DFT results

[DFT-r2SCAN] hexagonal palladium silicide: unit-cell parameter a = 6.471 Å, cell parameter along the c axis = 3.501 Å, ρ_calc = 9.454 g/cc, mean NN distance = 2.461 Å, avg. distance from Pd to its 4 NNs = 2.527 Å [measured: a = 6.48, c = 3.42 Å (C22), density 9.59 g/cm³]
[DFT-r2SCAN] TaMoRu₃Pt₃ (No. 187): unit-cell parameter a = 5.547 Å, cell parameter along the c axis = 4.417 Å
[DFT-r2SCAN] YScN₂ (No. 65), P-for-N substitution (P_N) (site 4 of 4), substituted fraction x = 1/24: unit-cell parameter a = 4.750 Å, b-axis length = 14.17 Å, cell parameter along the c axis = 4.775 Å, average nearest-neighbor distance at the 6-coordinate dopant site = 2.534 Å, volumetric strain based on volume per atom = 2.366 %
[DFT-r2SCAN] Y3Pt2AuZn3 (P31m), Ni substituting for Pt, 1 in 6: unit-cell parameter a = 7.294 Å, cell parameter along the c axis = 3.831 Å, average nearest-neighbor distance at the 9-coordinate dopant site = 2.818 Å, volumetric strain based on volume per atom = -0.885 %
[DFT-PBEsol] Pd9NiSn2 (P4/mmm) (remark: not the ground state; doubtful): unit-cell parameter a = 3.953 Å, cell parameter along the c axis = 11.52 Å
[DFT-r2SCAN] Mg2HgZnTe4 (P-4m2), Ga substituting for Hg, 1 in 4: unit-cell parameter a = 4.556 Å, cell parameter along the c axis = 12.66 Å, average nearest-neighbor distance at the 4-coordinate dopant site = 2.707 Å, volumetric strain based on volume per atom = -0.223 %
[DFT-r2SCAN] Pd₉In₂Sb (No. 123), Zn-for-In substitution (Zn_In), substituted fraction x = 1/8: unit-cell parameter a = 3.989 Å, cell parameter along the c axis = 12.02 Å, average nearest-neighbor distance at the 12-coordinate dopant site = 2.790 Å, volumetric strain based on volume per atom = -0.708 %
[DFT-PBEsol] Ba₂RuRhGe₂ (No. 115): unit-cell parameter a = 4.293 Å